Calculated properties

OFR2 run on MoMn3Pd12 in P4/mmm, at 6 GPa finished: electronic density of states near the Fermi level (within about 0.4 eV) = 0.787 states/eV per atom, spin polarisation of the electronic states near the Fermi level = 13.77 %, largest local spin magnetic moment μ_spin = 3.968 μB
DFT (PBEsol) run on Sn3Si3C4Ge2 in P3m1, no. 156, external pressure of 2 GPa finished: electronic density of states near the Fermi level (within about 0.4 eV) = 0.138 states/eV per atom
DFT (r2SCAN) run on Ti3TaAl2C2 in P-3m1, no. 164, constrained to the Hf3TaAl2C2 lattice finished: electronic density of states near the Fermi level (within about 0.4 eV) = 0.366 states/eV per atom
r²SCAN+rVV10 run on NbW3Se5Te3 in P3m1, no. 156, +1.5% uniaxial strain parallel to [0001] finished: electronic density of states near the Fermi level (within about 0.4 eV) = 0.249 states/eV per atom, E_strain = 0.701 meV per atom, σ (uniaxial, tension positive) = 0.629 GPa